Computed values

formula  symmetry  theory  bulk modulus [GPa]
LiMgH3  R-3  PET-OMat-S+D3(BJ) (machine-learned potential)  42